DFT results

With r²SCAN, we obtain for yttrium oxyfluoride in Pbca, no. 61 a √⟨u_a²⟩ of F at 298 K of 0.097 Å, a root-mean-square displacement of fluorine atoms along b at 298 K of 0.085 Å and a F c-axis RMS displacement at 298 K of 0.085 Å.
Calculations on PbRb<sub>4</sub>O<sub>4</sub> in P-1, no. 2 with r²SCAN yield a √⟨u_a²⟩ of Rb at 298 K of 0.143 Å, a root-mean-square displacement of rubidium atoms along b at 298 K of 0.149 Å, a Rb c-axis RMS displacement at 298 K of 0.156 Å, a √⟨u_a²⟩ of Pb at 298 K of 0.106 Å, a root-mean-square displacement of lead atoms along b at 298 K of 0.109 Å and a Pb c-axis RMS displacement at 298 K of 0.114 Å.
Calculations on RbMnF4·H2O in C2/c with r²SCAN+U yield a √⟨u_a²⟩ of Rb at 298 K of 0.155 Å, a root-mean-square displacement of rubidium atoms along b at 298 K of 0.152 Å, a Rb c-axis RMS displacement at 298 K of 0.167 Å, a √⟨u_a²⟩ of Mn at 298 K of 0.104 Å, a root-mean-square displacement of manganese atoms along b at 298 K of 0.119 Å and a Mn c-axis RMS displacement at 298 K of 0.127 Å.
Calculations on SrPuO4 in C2/m with r²SCAN yield a √⟨u_a²⟩ of Sr at 298 K of 0.075 Å, a root-mean-square displacement of strontium atoms along b at 298 K of 0.077 Å, a Sr c-axis RMS displacement at 298 K of 0.071 Å, a √⟨u_a²⟩ of Pu at 298 K of 0.060 Å, a root-mean-square displacement of plutonium atoms along b at 298 K of 0.061 Å and a Pu c-axis RMS displacement at 298 K of 0.054 Å.
Calculations on CoSmGe<sub>2</sub> in Cmcm, no. 63 with r²SCAN yield a √⟨u_a²⟩ of Sm at 298 K of 0.079 Å, a root-mean-square displacement of samarium atoms along b at 298 K of 0.075 Å, a Sm c-axis RMS displacement at 298 K of 0.081 Å, a √⟨u_a²⟩ of Co at 298 K of 0.085 Å, a root-mean-square displacement of cobalt atoms along b at 298 K of 0.074 Å and a Co c-axis RMS displacement at 298 K of 0.081 Å.
With r²SCAN, we obtain for B-tantalum pentoxide a √⟨u_a²⟩ of Ta at 298 K of 0.061 Å, a root-mean-square displacement of tantalum atoms along b at 298 K of 0.060 Å, a Ta c-axis RMS displacement at 298 K of 0.058 Å, a √⟨u_a²⟩ of O at 298 K of 0.076 Å, a root-mean-square displacement of oxygen atoms along b at 298 K of 0.076 Å and an O c-axis RMS displacement at 298 K of 0.077 Å.
Calculations on LaPd in Cmcm with r²SCAN yield a √⟨u_a²⟩ of La at 298 K of 0.112 Å, a root-mean-square displacement of lanthanum atoms along b at 298 K of 0.120 Å, a La c-axis RMS displacement at 298 K of 0.129 Å, a √⟨u_a²⟩ of Pd at 298 K of 0.138 Å, a root-mean-square displacement of palladium atoms along b at 298 K of 0.133 Å and a Pd c-axis RMS displacement at 298 K of 0.126 Å.
With r²SCAN+U, we obtain for CsFeS<sub>2</sub>O<sub>8</sub> in P-3, no. 147 an O c-axis RMS displacement at 298 K of 0.131 Å and an rms vibrational amplitude of oxygen in a direction perpendicular to c at 298 K of 0.111 Å.
Calculations on TlNa<sub>3</sub>O<sub>2</sub> in Pnma, no. 62 with r²SCAN yield a √⟨u_a²⟩ of Na at 298 K of 0.118 Å, a root-mean-square displacement of sodium atoms along b at 298 K of 0.120 Å, a Na c-axis RMS displacement at 298 K of 0.123 Å, a √⟨u_a²⟩ of Tl at 298 K of 0.099 Å, a root-mean-square displacement of thallium atoms along b at 298 K of 0.099 Å and a Tl c-axis RMS displacement at 298 K of 0.089 Å.
With r²SCAN, we obtain for copper(II) phosphate in P-1, no. 2 a √⟨u_a²⟩ of O at 298 K of 0.088 Å, a root-mean-square displacement of oxygen atoms along b at 298 K of 0.097 Å and an O c-axis RMS displacement at 298 K of 0.088 Å.
Calculations on MgV4O10 in P-1 with r²SCAN+U yield a √⟨u_a²⟩ of O at 298 K of 0.090 Å, a root-mean-square displacement of oxygen atoms along b at 298 K of 0.087 Å and an O c-axis RMS displacement at 298 K of 0.088 Å.
With r²SCAN, we obtain for SnTiGeO<sub>6</sub> in P-31c, no. 163 an O c-axis RMS displacement at 298 K of 0.068 Å and an rms vibrational amplitude of oxygen in a direction perpendicular to c at 298 K of 0.065 Å.